Calculated properties

| Crystal | Space group | Functional | Bulk modulus B<sub>0</sub> [GPa] |
|---|---|---|---|
| rhombohedral Zr<sub>2</sub>AuAl<sub>3</sub> | R-3m | HSE06 | 133 |
| orthorhombic Pd<sub>5</sub>Al<sub>3</sub> | Cmmm | GGA-PBEsol | 178 |